First-principles data

N atom transfer from adsorbed HCN to the Al-terminated RuAl(100) surface, leaving CH* was studied in optB88-vdW//rev-vdW-DF2 (remark: the same calculation in rev-vdW-DF2 missed its lab check), where its activation barrier from the adsorbed reactant equals 1.55 eV and its energy of the transition state relative to the gas-phase reactant equals 0.05 eV.
F atom transfer from adsorbed SiF2N(CH3)2 to the Si-terminated Mo3Si(110) surface, leaving SiFN(CH3)2* was studied in RPBE//rev-vdW-DF2, where its activation barrier from the adsorbed reactant equals 0.85 eV.
Within optB88-vdW//rev-vdW-DF2, the reaction SiHCH3* → CH3* + SiH* on Si-terminated C49-TiSi2(021) (axes a < c < b) (remark: the same calculation in rev-vdW-DF2 missed its lab check) is found to have an activation barrier from the adsorbed reactant of 1.20 eV.
Within optB88-vdW//rev-vdW-DF2, the reaction AlH2(iPr-amd)* → AlH(iPr-amd)* + H* on Al/Ni-terminated NiAl(110) (iPr-amd: N,N'-diisopropylacetamidinate) (remark: the same calculation in rev-vdW-DF2 missed its lab check) is found to have an activation barrier from the adsorbed reactant of 0.07 eV and an energy of the transition state relative to the gas-phase reactant of -2.18 eV.
I atom transfer from adsorbed AlFI3 to the Al-terminated Al3Ti(110) surface, leaving AlFI2* was studied in r2SCAN+rVV10//rev-vdW-DF2 (remark: the same calculation in rev-vdW-DF2 missed its lab check), where its activation barrier from the adsorbed reactant equals 0.59 eV.
Within rev-vdW-DF2, the reaction Rh(cod)(Cp)* → Rh(cod)* + (Cp)* on Rh(111) precovered with 3.8 NH per nm² (1.57 nm² cell, cod: 1,5-cyclooctadiene) (remark: this method missed its lab check on clean surfaces' barriers; only an estimate, as no saddle converged) is found to have an activation barrier from the adsorbed reactant of 0.83 eV.
the reaction SiF3I* → SiF3* + I* on Si-terminated tetragonal MoSi2(112) was studied in optB88-vdW//rev-vdW-DF2 (remark: the same calculation in rev-vdW-DF2 missed its lab check), where its activation barrier from the adsorbed reactant equals 0.31 eV and its energy of the transition state relative to the gas-phase reactant equals -0.15 eV.
Within rev-vdW-DF2, the reaction N2* → 2 N* on Co/Si-terminated CoSi(100) precovered with 15.4 Si per nm² (slab cell with a surface area of 1.17 nm²) (remark: this method missed its lab check on clean surfaces' barriers; the surface itself rearranges) is found to have an activation barrier from the adsorbed reactant of 0.76 eV, a reverse activation barrier from the separately adsorbed products of 3.34 eV and an energy of the transition state relative to the gas-phase reactant of 0.63 eV.
the reaction MoI2* → MoI* + I* on Mo(110) precovered with 6.2 O per nm² (1.12 nm² cell) was studied in rev-vdW-DF2 (remark: this method missed its lab check on clean surfaces' barriers; the layer rearranges into a higher form than its reference, and a lower one may exist), where its activation barrier from the adsorbed reactant equals 0.44 eV, its reverse activation barrier from the separately adsorbed products equals 0.07 eV and its energy of the transition state less that on the clean surface, both relative to the gas equals 1.22 eV.
the reaction Ru(C6H6)(chd)* → Ru(cyclo[CH2CHCHCHCHCH])(C6H6)* + H* on Ru(0001) precovered with 5.0 O per nm² (1.59 nm² cell, chd: 1,3-cyclohexadiene) was studied in rev-vdW-DF2 (remark: this method missed its lab check on clean surfaces' barriers), where its activation barrier from the adsorbed reactant equals 1.37 eV and its energy of the transition state less that on the clean surface, both relative to the gas equals 0.25 eV.
Within r2SCAN+rVV10//rev-vdW-DF2, Al(CH3)ClF* → Al(CH3)Cl* + F* on Al/Rh-terminated RhAl(110) (remark: the same calculation in rev-vdW-DF2 missed its lab check) is found to have an activation barrier from the adsorbed reactant of 0.87 eV and an energy of the transition state relative to the gas-phase reactant of -1.28 eV.
the reaction AlH(N(CH3)3)* → AlH* + N(CH3)3* on Al-terminated θ-CuAl2(001) was studied in rev-vdW-DF2 (remark: this method missed its lab check), where its activation barrier from the adsorbed reactant equals 0.54 eV.